Relaxed structures from a DFT study of W on Al's site in Al7BN8 (Cm)

They can include metastable forms and reference structures, such as a clean host or a free molecule. Learned potentials proposed many of the starting structures, and made any amorphous part.

A periodic cell (Al41B6N48W, net moment 1 μB), relaxed in DD-RSH-CAM with forces of up to 0.13 eV/Å left:
96
Lattice="9.7657 0 0.0055 4.8829 -9.1373 0.0027 -0.0177 0 -10.5579" pbc="T T T"
Al 4.874 -9.127 -10.549
Al 5.005 -6.079 -10.547
N 12.883 -6.101 -10.527
N 8.019 -3.039 -10.532
Al 9.892 -3.04 -10.534
N 5.505 -7.613 -9.627
W 7.57 -7.598 -9.586
N 10.295 -7.608 -9.636
Al 12.229 -7.581 -9.634
Al 2.489 -4.61 -9.641
N 10.375 -4.583 -9.63
N 5.5 -4.548 -9.635
Al 7.391 -4.538 -9.631
N 5.513 -1.567 -9.63
Al 7.39 -1.561 -9.631
Al 2.489 -1.53 -9.643
N 10.381 -1.489 -9.633
Al 4.965 -4.583 -7.856
Al 9.82 -4.565 -7.856
Al 4.959 -1.515 -7.855
Al 4.955 -7.606 -7.841
Al 9.835 -7.614 -7.814
N 12.794 -7.489 -7.796
N 3.04 -4.712 -7.797
N 7.907 -4.379 -7.765
N 7.927 -1.639 -7.793
Al 9.842 -1.541 -7.847
N 3.039 -1.423 -7.8
N 7.923 -7.837 -7.597
N 5.556 -6.094 -6.996
Al 7.403 -6.074 -6.989
N 10.594 -6.085 -7.003
B 12.224 -6.086 -6.99
Al 2.499 -3.064 -6.981
N 10.427 -3.056 -6.991
N 5.704 -3.042 -7.011
B 7.343 -3.038 -6.992
N 0.816 -0.015 -6.998
N 5.548 -0.005 -6.989
Al 7.384 -0.003 -6.975
B 2.444 -0.03 -6.935
N 12.752 -6.097 -5.401
N 7.864 -3.034 -5.398
N 2.975 -0.039 -5.363
Al 4.887 -6.094 -5.282
N 8.02 -6.084 -5.254
N 3.134 -3.057 -5.257
Al 9.761 -3.05 -5.276
Al 5.011 -3.046 -5.262
Al 4.877 -0.009 -5.274
Al 9.895 -6.09 -5.248
Al 0.125 -0.009 -5.248
N 8.016 0 -5.25
N 5.499 -7.594 -4.362
Al 7.381 -7.587 -4.38
N 10.38 -7.641 -4.358
Al 12.261 -7.648 -4.367
N 5.493 -4.592 -4.366
Al 7.373 -4.59 -4.386
Al 2.498 -4.544 -4.37
N 10.386 -4.546 -4.354
Al 2.489 -1.582 -4.358
N 5.5 -1.504 -4.357
Al 7.38 -1.49 -4.364
N 10.375 -1.557 -4.345
Al 4.966 -7.626 -2.585
Al 9.843 -7.6 -2.58
N 7.92 -4.674 -2.562
Al 4.957 -4.55 -2.59
Al 9.842 -4.583 -2.58
Al 4.965 -1.543 -2.585
Al 9.846 -1.514 -2.568
N 12.813 -7.748 -2.519
N 7.924 -7.497 -2.542
N 3.041 -4.445 -2.521
N 3.044 -1.674 -2.522
N 7.931 -1.386 -2.514
N 5.696 -6.083 -1.759
B 7.329 -6.047 -1.773
N 5.737 -0.003 -1.761
N 5.555 -9.135 -1.707
N 10.434 -6.093 -1.71
Al 12.271 -6.097 -1.699
B 2.463 -3.059 -1.725
N 5.554 -3.047 -1.714
Al 7.393 -3.044 -1.7
N 10.6 -3.05 -1.73
Al 2.507 -0.015 -1.743
B 7.355 0 -1.747
N 7.861 -5.979 -0.288
N 12.749 -9.129 -0.106
N 2.996 -3.065 -0.124
Al 9.749 -6.058 0.005
Al 4.899 -3.055 0.003
N 3.23 -0.082 -0.034
Al 5.103 -0.044 -0.008

A periodic cell (Al41B6N48W, charge -1, net moment 2 μB), relaxed in DD-RSH-CAM with forces of up to 0.28 eV/Å left:
96
Lattice="9.7657 0 0.0055 4.8829 -9.1373 0.0027 -0.0177 0 -10.5579" pbc="T T T"
Al 4.874 -9.134 -10.553
Al 9.724 -6.05 -10.551
Al 4.882 -3.064 -10.55
Al 5.017 -6.097 -10.537
N 12.88 -6.108 -10.527
N 8.001 -3.078 -10.51
Al 9.871 -3.051 -10.528
Al 2.481 -1.518 -9.654
N 5.491 -7.64 -9.638
N 10.283 -7.614 -9.634
Al 12.223 -7.589 -9.634
Al 2.493 -4.61 -9.64
N 5.488 -4.554 -9.634
Al 7.401 -4.641 -9.578
N 10.384 -4.58 -9.628
N 5.5 -1.564 -9.631
Al 7.38 -1.581 -9.629
N 10.37 -1.501 -9.636
W 7.602 -7.513 -9.521
Al 4.968 -7.599 -7.857
Al 4.97 -4.579 -7.854
Al 9.79 -4.566 -7.86
Al 4.949 -1.509 -7.854
Al 9.828 -7.602 -7.802
N 12.792 -7.481 -7.794
N 3.042 -4.712 -7.794
N 7.924 -1.604 -7.792
Al 9.837 -1.539 -7.849
N 3.034 -1.443 -7.805
N 7.895 -4.282 -7.718
N 7.941 -7.883 -7.553
Al 7.412 -6.061 -7.101
Al 12.266 -9.125 -6.968
N 5.55 -6.09 -6.995
N 10.603 -6.077 -7
B 12.224 -6.082 -6.994
Al 2.494 -3.07 -6.984
N 10.423 -3.055 -6.991
N 5.692 -3.024 -7.004
B 7.345 -3.007 -6.982
N 0.813 -0.017 -6.997
N 5.549 -0.002 -6.984
B 2.445 -0.038 -6.931
N 12.754 -6.096 -5.395
N 7.859 -3.008 -5.378
N 2.97 -0.058 -5.355
Al 4.89 -6.093 -5.289
N 8.009 -6.077 -5.305
Al 9.879 -6.087 -5.259
N 3.124 -3.061 -5.254
Al 5.003 -3.041 -5.26
Al 9.753 -3.049 -5.278
Al 0.121 -0.009 -5.251
Al 4.869 -0.008 -5.274
N 12.893 -9.133 -5.238
N 5.496 -7.594 -4.368
Al 7.38 -7.582 -4.415
N 10.376 -7.637 -4.362
Al 12.256 -7.642 -4.363
N 5.488 -4.589 -4.369
Al 7.37 -4.589 -4.416
Al 2.494 -4.549 -4.37
N 10.382 -4.546 -4.357
Al 2.481 -1.587 -4.35
N 10.367 -1.558 -4.343
N 5.491 -1.5 -4.348
Al 7.372 -1.484 -4.347
Al 4.964 -7.629 -2.59
Al 9.834 -7.604 -2.583
N 7.922 -7.509 -2.579
N 7.915 -4.674 -2.593
Al 4.956 -4.556 -2.59
Al 9.834 -4.589 -2.584
Al 4.954 -1.546 -2.576
Al 9.836 -1.52 -2.566
N 12.809 -7.751 -2.517
N 3.038 -4.45 -2.522
N 3.033 -1.682 -2.521
N 7.921 -1.395 -2.499
N 5.693 -6.089 -1.764
B 7.336 -6.049 -1.791
N 5.723 -0.005 -1.752
N 10.436 -6.097 -1.715
Al 12.271 -6.1 -1.697
B 2.459 -3.059 -1.718
N 5.548 -3.052 -1.714
Al 7.389 -3.069 -1.684
N 10.59 -3.056 -1.727
N 0.661 -0.004 -1.72
Al 2.498 -0.008 -1.739
B 7.347 -0.01 -1.727
N 7.882 -5.972 -0.355
N 2.995 -3.067 -0.128
N 7.86 -0.004 -0.111
N 3.184 -0.073 -0.041
Al 5.051 -0.043 -0.004

A periodic cell (Al41B6N48W, charge -2, net moment 3 μB), relaxed in DD-RSH-CAM with forces of up to 0.14 eV/Å left:
96
Lattice="9.7657 0 0.0055 4.8829 -9.1373 0.0027 -0.0177 0 -10.5579" pbc="T T T"
Al 4.879 -3.05 -10.55
Al 4.886 -9.117 -10.549
Al 5.026 -6.087 -10.547
N 12.88 -6.098 -10.533
N 8.007 -3.065 -10.516
Al 9.878 -3.04 -10.528
N 5.462 -7.621 -9.638
N 10.281 -7.597 -9.637
Al 12.223 -7.578 -9.634
Al 7.411 -4.653 -9.587
Al 2.496 -4.601 -9.645
N 10.39 -4.571 -9.636
N 5.487 -4.541 -9.642
N 5.511 -1.554 -9.629
Al 7.385 -1.571 -9.633
Al 2.491 -1.477 -9.642
N 10.371 -1.491 -9.635
W 7.6 -7.431 -9.515
Al 4.985 -7.606 -7.858
Al 4.983 -4.579 -7.859
Al 9.766 -4.582 -7.875
Al 4.947 -1.505 -7.856
Al 9.79 -7.609 -7.802
N 12.796 -7.477 -7.791
N 3.047 -4.718 -7.796
N 7.927 -1.587 -7.796
N 3.041 -1.468 -7.794
Al 9.839 -1.54 -7.85
N 7.881 -4.25 -7.713
N 7.936 -7.95 -7.498
Al 7.429 -6.09 -7.147
Al 12.267 -9.116 -6.97
N 5.556 -6.09 -6.998
N 10.609 -6.084 -7.006
B 12.225 -6.087 -7.005
Al 2.491 -3.082 -6.987
N 10.419 -3.067 -6.999
N 5.688 -3.016 -7.003
B 7.346 -2.993 -6.987
N 0.808 -0.032 -6.986
N 5.554 -0.003 -6.982
B 2.461 -0.055 -6.91
N 12.759 -6.096 -5.393
N 7.86 -2.991 -5.385
Al 4.896 -6.091 -5.297
N 8.012 -6.072 -5.323
Al 9.88 -6.086 -5.27
N 3.121 -3.063 -5.253
Al 4.998 -3.033 -5.264
Al 9.753 -3.048 -5.287
N 2.972 -0.079 -5.314
Al 4.866 -0.008 -5.273
N 12.893 -9.129 -5.236
Al 0.121 -0.011 -5.249
N 5.499 -7.592 -4.374
Al 7.385 -7.58 -4.428
N 10.38 -7.634 -4.367
Al 12.259 -7.638 -4.364
Al 2.497 -4.551 -4.371
N 5.488 -4.582 -4.381
Al 7.371 -4.579 -4.448
N 10.388 -4.545 -4.368
Al 2.476 -1.597 -4.334
N 10.361 -1.562 -4.339
N 5.493 -1.498 -4.343
Al 7.373 -1.478 -4.344
Al 4.971 -7.618 -2.594
Al 9.835 -7.595 -2.588
N 7.927 -7.493 -2.601
N 7.919 -4.635 -2.641
Al 9.833 -4.576 -2.596
Al 4.959 -4.544 -2.599
Al 4.949 -1.534 -2.57
Al 9.839 -1.51 -2.561
N 12.815 -7.74 -2.522
N 3.044 -4.445 -2.528
N 3.03 -1.682 -2.518
N 7.923 -1.383 -2.498
N 5.691 -6.073 -1.784
B 7.353 -6.024 -1.826
N 5.548 -9.129 -1.721
Al 7.392 -9.116 -1.717
N 10.61 -9.131 -1.748
N 10.444 -6.085 -1.733
Al 12.277 -6.09 -1.701
Al 7.393 -3.061 -1.689
B 2.465 -3.041 -1.709
N 5.55 -3.042 -1.716
N 10.59 -3.048 -1.729
B 7.35 -0.002 -1.721
N 7.895 -5.924 -0.439
N 12.747 -9.13 -0.115
N 2.993 -3.062 -0.128
N 3.202 -0.107 -0.06
Al 9.733 -6.034 -0.014
Al 5.034 -0.033 0.001

A periodic cell (Al41B6N48W, charge -3, net moment 2 μB), relaxed in DD-RSH-CAM with forces of up to 0.23 eV/Å left:
96
Lattice="9.7657 0 0.0055 4.8829 -9.1373 0.0027 -0.0177 0 -10.5579" pbc="T T T"
Al 4.986 -0.037 -10.55
Al 4.902 -9.12 -10.54
Al 5.053 -6.109 -10.518
N 12.889 -6.111 -10.529
N 7.995 -3.088 -10.5
Al 9.864 -3.055 -10.518
Al 4.872 -3.048 -10.546
N 5.483 -7.642 -9.635
N 10.298 -7.616 -9.642
Al 12.228 -7.591 -9.631
Al 2.514 -4.608 -9.642
N 10.418 -4.567 -9.635
N 5.452 -4.533 -9.636
N 5.507 -1.555 -9.626
Al 7.382 -1.585 -9.629
Al 2.479 -1.484 -9.645
N 10.362 -1.506 -9.631
W 7.743 -7.378 -9.484
Al 7.38 -4.728 -9.544
Al 5.014 -7.599 -7.871
Al 9.736 -4.615 -7.889
Al 4.938 -1.501 -7.854
Al 9.783 -7.593 -7.798
N 12.804 -7.479 -7.785
N 3.047 -4.725 -7.786
Al 4.978 -4.58 -7.85
N 7.924 -1.578 -7.79
N 3.034 -1.489 -7.798
Al 9.835 -1.55 -7.846
N 7.868 -4.216 -7.693
N 7.95 -7.975 -7.474
Al 7.402 -6.09 -7.217
Al 12.268 -9.109 -6.967
N 5.532 -6.086 -6.975
N 10.627 -6.088 -6.994
B 12.228 -6.092 -7.002
Al 2.48 -3.096 -6.989
N 10.408 -3.084 -7
N 5.676 -3.007 -6.994
B 7.341 -2.982 -6.982
N 0.805 -0.04 -6.98
N 5.556 -0.001 -6.979
B 2.457 -0.057 -6.902
N 12.757 -6.101 -5.372
N 7.853 -2.985 -5.373
Al 4.888 -6.095 -5.284
N 8.004 -6.074 -5.342
Al 9.869 -6.091 -5.275
N 3.11 -3.073 -5.251
Al 9.745 -3.057 -5.289
Al 4.988 -3.035 -5.26
N 2.965 -0.093 -5.305
Al 4.859 -0.009 -5.276
N 12.888 -9.131 -5.226
Al 0.116 -0.015 -5.247
Al 7.365 -4.585 -4.461
N 5.497 -7.598 -4.368
Al 7.386 -7.581 -4.44
N 10.373 -7.638 -4.362
Al 12.253 -7.641 -4.354
Al 2.49 -4.56 -4.363
N 5.482 -4.582 -4.373
N 10.381 -4.551 -4.363
Al 2.468 -1.607 -4.33
N 10.352 -1.57 -4.337
N 5.486 -1.499 -4.338
Al 7.366 -1.481 -4.334
N 7.913 -4.636 -2.654
Al 4.972 -7.622 -2.587
Al 9.829 -7.6 -2.579
N 7.926 -7.507 -2.612
Al 4.958 -4.552 -2.589
Al 9.826 -4.588 -2.59
Al 4.942 -1.539 -2.564
Al 9.83 -1.52 -2.557
N 12.816 -7.749 -2.517
N 3.044 -4.454 -2.524
N 3.023 -1.696 -2.522
N 7.917 -1.394 -2.49
N 5.692 -6.079 -1.775
B 7.36 -6.021 -1.823
Al 7.384 -9.124 -1.718
N 10.453 -6.093 -1.732
Al 12.283 -6.099 -1.693
Al 7.391 -3.079 -1.674
N 10.582 -3.056 -1.725
B 2.462 -3.047 -1.702
N 5.547 -3.046 -1.712
N 0.659 -0.002 -1.728
N 5.722 -0.002 -1.743
B 7.349 -0.013 -1.705
N 7.926 -5.911 -0.467
N 2.991 -3.068 -0.135
N 3.178 -0.136 -0.074
N 7.872 -0.007 -0.118
Al 9.741 -6.027 0.001

A periodic cell (Al41B6N48W, charge +1), relaxed in DD-RSH-CAM with forces of up to 0.22 eV/Å left:
96
Lattice="9.7657 0 0.0055 4.8829 -9.1373 0.0027 -0.0177 0 -10.5579" pbc="T T T"
Al 9.769 -6.064 -10.55
Al 4.984 -6.041 -10.552
Al 4.868 -9.128 -10.548
N 12.884 -6.092 -10.527
N 8.026 -3.042 -10.536
Al 9.9 -3.031 -10.535
N 5.512 -7.579 -9.601
W 7.483 -7.58 -9.584
N 10.327 -7.592 -9.633
Al 12.245 -7.577 -9.632
Al 2.486 -4.599 -9.638
N 10.367 -4.581 -9.629
N 5.507 -4.535 -9.633
Al 7.389 -4.51 -9.625
N 5.514 -1.56 -9.627
Al 7.391 -1.562 -9.631
Al 2.495 -1.516 -9.644
N 10.387 -1.474 -9.63
Al 4.961 -4.579 -7.851
Al 4.961 -1.515 -7.852
Al 4.929 -7.595 -7.801
Al 9.872 -7.611 -7.827
N 12.792 -7.493 -7.794
N 3.039 -4.71 -7.796
Al 9.835 -4.554 -7.849
N 7.918 -4.413 -7.781
N 7.924 -1.654 -7.791
Al 9.838 -1.541 -7.845
N 3.033 -1.412 -7.796
N 7.908 -7.83 -7.691
N 5.556 -6.088 -6.984
Al 7.392 -6.056 -6.962
N 10.589 -6.081 -7.002
B 12.223 -6.076 -6.982
Al 2.5 -3.061 -6.975
N 5.708 -3.045 -7.011
B 7.342 -3.043 -6.99
N 10.43 -3.049 -6.988
B 2.437 -0.068 -6.953
N 0.813 -0.013 -7.002
N 5.542 0.001 -6.992
Al 7.381 -0.013 -6.973
N 12.747 -6.092 -5.403
N 7.865 -3.044 -5.401
N 2.974 -0.029 -5.392
Al 4.882 -6.089 -5.267
N 8.023 -6.094 -5.253
N 3.137 -3.054 -5.255
Al 5.015 -3.047 -5.258
Al 9.764 -3.047 -5.271
Al 4.879 -0.008 -5.274
N 8.017 -0.002 -5.253
Al 9.899 -6.089 -5.242
Al 0.124 -0.011 -5.243
Al 12.261 -7.65 -4.368
N 5.497 -7.594 -4.359
Al 7.375 -7.592 -4.381
N 10.379 -7.641 -4.358
N 5.498 -4.592 -4.36
Al 7.377 -4.597 -4.375
Al 2.497 -4.538 -4.366
N 10.383 -4.543 -4.351
Al 2.494 -1.575 -4.361
N 5.502 -1.502 -4.359
Al 7.382 -1.491 -4.365
N 10.381 -1.553 -4.341
Al 4.963 -7.627 -2.583
Al 9.848 -7.6 -2.583
Al 9.847 -4.579 -2.577
Al 4.959 -4.545 -2.588
Al 4.972 -1.54 -2.586
Al 9.853 -1.508 -2.566
N 12.814 -7.746 -2.518
N 7.921 -7.493 -2.537
N 7.921 -4.695 -2.54
N 3.042 -4.439 -2.515
N 3.05 -1.662 -2.516
N 7.937 -1.385 -2.514
B 12.241 -9.136 -1.751
N 5.699 -6.085 -1.75
B 7.327 -6.079 -1.794
N 5.741 0 -1.763
N 5.563 -9.127 -1.692
N 10.431 -6.092 -1.707
Al 12.272 -6.093 -1.703
B 2.464 -3.053 -1.724
N 5.557 -3.044 -1.713
Al 7.395 -3.043 -1.703
N 10.603 -3.044 -1.728
Al 2.514 -0.014 -1.734
N 7.853 -6.061 -0.247
N 12.753 -9.127 -0.101
N 2.997 -3.051 -0.118
Al 4.9 -3.041 0
N 3.254 -0.029 -0.006
Al 5.135 -0.029 -0.005

A periodic cell (Al41B6N48W, charge +1, net moment 2 μB), relaxed in DD-RSH-CAM with forces of up to 0.17 eV/Å left:
96
Lattice="9.7657 0 0.0055 4.8829 -9.1373 0.0027 -0.0177 0 -10.5579" pbc="T T T"
Al 5 -6.076 -10.545
N 12.883 -6.106 -10.528
N 8.018 -3.025 -10.534
Al 9.893 -3.04 -10.534
N 5.514 -7.627 -9.636
W 7.557 -7.647 -9.628
N 10.271 -7.591 -9.631
Al 12.228 -7.581 -9.635
Al 2.498 -4.611 -9.639
N 10.384 -4.582 -9.626
N 5.491 -4.542 -9.633
Al 7.364 -4.483 -9.63
Al 2.476 -1.554 -9.636
N 5.506 -1.564 -9.625
Al 7.385 -1.551 -9.629
N 10.375 -1.49 -9.629
Al 4.957 -4.583 -7.851
Al 4.95 -7.604 -7.84
Al 9.88 -7.616 -7.796
N 12.791 -7.492 -7.801
N 3.039 -4.702 -7.795
Al 9.84 -4.553 -7.85
N 7.92 -4.437 -7.791
N 7.924 -1.654 -7.79
Al 4.961 -1.515 -7.848
Al 9.84 -1.537 -7.844
N 3.035 -1.394 -7.797
N 7.946 -7.761 -7.663
N 5.546 -6.094 -6.989
N 10.603 -6.077 -7.002
B 12.23 -6.074 -6.98
Al 2.501 -3.053 -6.974
N 5.71 -3.049 -7.012
B 7.339 -3.039 -6.987
N 10.43 -3.046 -6.99
N 0.824 -0.003 -7.003
N 5.553 -0.008 -6.984
Al 7.39 -0.011 -6.971
Al 7.377 -6.054 -6.935
B 2.445 -0.027 -6.937
N 12.75 -6.092 -5.4
N 7.865 -3.044 -5.402
N 2.978 -0.018 -5.381
Al 4.88 -6.092 -5.271
N 3.142 -3.054 -5.259
Al 5.018 -3.046 -5.256
Al 9.764 -3.046 -5.275
Al 4.882 -0.007 -5.269
N 12.905 -9.135 -5.249
N 8.025 -6.082 -5.233
Al 9.902 -6.085 -5.243
Al 0.13 -0.002 -5.246
N 5.504 -7.589 -4.355
Al 7.383 -7.579 -4.363
N 10.381 -7.64 -4.359
Al 12.262 -7.648 -4.367
N 5.498 -4.593 -4.358
Al 7.377 -4.59 -4.363
Al 2.5 -4.537 -4.368
N 10.387 -4.539 -4.353
Al 2.492 -1.579 -4.37
N 5.504 -1.501 -4.357
Al 7.383 -1.487 -4.367
N 10.379 -1.551 -4.349
Al 4.965 -7.625 -2.581
Al 9.849 -7.598 -2.584
Al 9.849 -4.575 -2.582
Al 4.96 -4.545 -2.584
Al 4.967 -1.543 -2.587
Al 9.845 -1.512 -2.575
N 12.813 -7.746 -2.518
N 7.925 -7.489 -2.511
N 7.924 -4.683 -2.528
N 3.043 -4.439 -2.517
N 3.046 -1.67 -2.532
N 7.929 -1.384 -2.516
N 10.614 -9.136 -1.757
B 7.333 -6.05 -1.762
Al 2.499 -0.028 -1.759
N 5.553 -9.136 -1.709
B 12.235 -9.133 -1.749
N 5.708 -6.081 -1.744
N 10.44 -6.089 -1.72
Al 12.278 -6.094 -1.707
B 2.46 -3.058 -1.728
N 5.554 -3.043 -1.711
Al 7.391 -3.034 -1.7
N 10.6 -3.046 -1.73
N 7.883 -5.991 -0.198
N 12.741 -9.125 -0.104
N 2.992 -3.067 -0.121
Al 9.796 -6.041 -0.017
Al 4.89 -3.049 -0.001
N 3.206 -0.099 -0.032
Al 5.112 -0.045 -0.008
Al 9.762 -0.003 0.001

A periodic cell (Al41B6N48W, charge -3), relaxed in DD-RSH-CAM with forces of up to 0.21 eV/Å left:
96
Lattice="9.7657 0 0.0055 4.8829 -9.1373 0.0027 -0.0177 0 -10.5579" pbc="T T T"
Al 4.879 -3.054 -10.551
Al 4.897 -9.122 -10.549
Al 5.071 -6.118 -10.523
Al 9.695 -6.051 -10.537
N 12.905 -6.099 -10.534
N 7.997 -3.072 -10.505
Al 9.863 -3.059 -10.524
N 5.476 -7.656 -9.652
Al 2.475 -1.493 -9.651
N 10.365 -7.632 -9.645
Al 12.255 -7.585 -9.635
Al 2.51 -4.609 -9.646
N 10.415 -4.57 -9.64
N 5.463 -4.538 -9.638
N 5.508 -1.56 -9.634
Al 7.385 -1.575 -9.632
N 10.365 -1.509 -9.639
W 7.851 -7.431 -9.511
Al 7.384 -4.702 -9.549
Al 5.027 -7.596 -7.89
Al 4.972 -4.574 -7.857
Al 9.749 -4.609 -7.893
Al 4.938 -1.497 -7.862
Al 9.837 -1.541 -7.852
Al 9.775 -7.588 -7.824
N 12.818 -7.468 -7.783
N 3.046 -4.715 -7.79
N 7.926 -1.573 -7.794
N 3.035 -1.48 -7.814
N 7.874 -4.215 -7.698
N 7.952 -7.928 -7.451
Al 7.405 -6.073 -7.208
N 10.438 -9.133 -6.989
Al 12.267 -9.098 -6.978
N 5.538 -6.079 -6.989
N 10.627 -6.085 -7
B 12.228 -6.091 -7.007
Al 2.483 -3.083 -6.996
N 10.41 -3.074 -7.003
N 5.678 -3.005 -7.001
B 7.344 -2.978 -6.986
N 0.804 -0.028 -6.984
B 2.433 -0.005 -6.892
N 12.759 -6.093 -5.376
N 7.854 -2.981 -5.377
Al 9.74 -9.134 -5.288
Al 4.89 -6.089 -5.295
N 8.004 -6.063 -5.333
Al 9.869 -6.086 -5.281
N 3.11 -3.062 -5.254
Al 9.746 -3.053 -5.291
Al 4.988 -3.028 -5.267
N 2.962 -0.075 -5.311
Al 0.113 -0.005 -5.251
N 12.886 -9.124 -5.234
Al 7.365 -4.576 -4.456
N 5.496 -7.59 -4.372
Al 7.385 -7.57 -4.432
N 10.372 -7.631 -4.366
Al 12.251 -7.634 -4.36
Al 2.487 -4.553 -4.369
N 5.48 -4.575 -4.379
N 10.378 -4.547 -4.362
Al 2.47 -1.593 -4.337
N 10.355 -1.562 -4.344
N 5.482 -1.491 -4.348
Al 7.364 -1.473 -4.345
Al 4.968 -7.619 -2.591
Al 9.827 -7.596 -2.582
N 7.924 -7.51 -2.602
N 7.909 -4.63 -2.648
Al 9.822 -4.591 -2.584
Al 4.95 -4.549 -2.596
Al 4.947 -1.536 -2.573
Al 9.83 -1.519 -2.564
N 12.814 -7.745 -2.522
N 3.036 -4.446 -2.527
N 3.027 -1.68 -2.52
N 7.917 -1.392 -2.501
N 5.686 -6.073 -1.784
B 7.331 -5.989 -1.798
N 5.724 -0.002 -1.755
Al 7.379 -9.122 -1.72
N 10.443 -6.096 -1.721
Al 12.275 -6.098 -1.688
Al 7.389 -3.072 -1.677
N 10.584 -3.053 -1.731
B 2.46 -3.046 -1.708
N 5.546 -3.045 -1.72
N 0.66 -0.001 -1.736
B 7.352 -0.01 -1.716
N 7.899 -5.859 -0.444
N 2.996 -3.058 -0.14
N 3.187 -0.095 -0.051
N 7.874 -0.01 -0.133
Al 5.046 -0.031 0.003

A periodic cell (Al41B6N48W, charge -2, net moment 1 μB), relaxed in DD-RSH-CAM with forces of up to 0.21 eV/Å left:
96
Lattice="9.7657 0 0.0055 4.8829 -9.1373 0.0027 -0.0177 0 -10.5579" pbc="T T T"
Al 4.881 -3.055 -10.551
Al 4.892 -9.121 -10.548
Al 5.045 -6.109 -10.521
N 12.888 -6.104 -10.532
N 7.993 -3.097 -10.503
Al 9.862 -3.053 -10.526
Al 2.473 -1.492 -9.663
N 5.49 -7.646 -9.639
N 10.293 -7.614 -9.641
Al 12.234 -7.587 -9.638
Al 2.508 -4.603 -9.646
N 10.405 -4.569 -9.633
N 5.467 -4.541 -9.637
N 5.5 -1.555 -9.633
Al 7.381 -1.587 -9.633
N 10.363 -1.503 -9.639
W 7.736 -7.448 -9.473
Al 7.386 -4.714 -9.545
Al 4.996 -7.584 -7.877
Al 4.97 -4.569 -7.855
Al 9.764 -4.572 -7.876
Al 4.943 -1.496 -7.857
Al 9.838 -1.532 -7.853
Al 9.834 -7.586 -7.799
N 12.797 -7.469 -7.791
N 3.044 -4.708 -7.793
N 7.926 -1.576 -7.794
N 3.031 -1.457 -7.809
N 7.883 -4.217 -7.7
N 7.968 -7.939 -7.55
Al 7.397 -6.034 -7.192
N 10.44 -9.132 -6.979
Al 12.271 -9.107 -6.969
N 5.536 -6.075 -6.984
N 10.619 -6.068 -7.001
B 12.228 -6.075 -7.002
Al 2.487 -3.074 -6.99
N 10.417 -3.055 -6.997
N 5.682 -3.004 -7.001
B 7.347 -2.977 -6.983
N 0.814 -0.014 -6.994
B 2.446 -0.045 -6.928
N 12.755 -6.09 -5.385
N 7.857 -2.986 -5.372
Al 4.888 -6.085 -5.288
N 8.004 -6.073 -5.35
Al 9.873 -6.08 -5.273
N 3.119 -3.059 -5.256
Al 4.997 -3.031 -5.262
Al 9.749 -3.042 -5.285
N 2.969 -0.067 -5.348
Al 0.121 -0.002 -5.253
Al 4.867 -0.002 -5.277
N 12.893 -9.124 -5.233
N 5.497 -7.587 -4.372
Al 7.382 -7.573 -4.44
N 10.375 -7.628 -4.368
Al 12.256 -7.633 -4.362
N 5.487 -4.579 -4.372
Al 7.37 -4.585 -4.446
Al 2.492 -4.546 -4.369
N 10.38 -4.541 -4.365
Al 2.476 -1.587 -4.348
N 10.362 -1.554 -4.344
N 5.488 -1.492 -4.345
Al 7.369 -1.474 -4.34
Al 4.968 -7.621 -2.591
Al 9.832 -7.597 -2.587
N 7.924 -7.509 -2.608
N 7.916 -4.661 -2.626
Al 4.96 -4.552 -2.591
Al 9.832 -4.585 -2.591
Al 4.95 -1.539 -2.574
Al 9.832 -1.516 -2.565
N 12.813 -7.745 -2.521
N 3.043 -4.446 -2.526
N 3.03 -1.68 -2.527
N 7.918 -1.394 -2.495
N 5.696 -6.082 -1.769
B 7.347 -6.04 -1.805
N 5.721 0.001 -1.752
Al 7.376 -9.131 -1.737
N 10.448 -6.091 -1.728
Al 12.28 -6.095 -1.698
Al 7.391 -3.078 -1.679
N 10.586 -3.052 -1.729
B 2.461 -3.047 -1.714
N 5.549 -3.046 -1.717
N 0.657 0.001 -1.73
B 7.349 -0.011 -1.715
N 7.916 -5.965 -0.414
N 2.996 -3.056 -0.137
N 3.168 -0.078 -0.064
N 7.865 -0.006 -0.121
Al 9.748 -6.033 0.002
Al 5.026 -0.038 -0.005
